PBEsol on rescaled r2SCAN geometries run on RhSi (Pnma, No. 62), carbon interstitial (C_i), another low site, C next to 1 Si and 3 Rh, 1.50 Å from the nearest ideal Si site (remark: not checked against measurements) finished: relative energy (above r2SCAN's most stable site, which has C next to 3 Si and 2 Rh, host Si displaced off the lattice sites; without zero-point energy) = 0.10 eV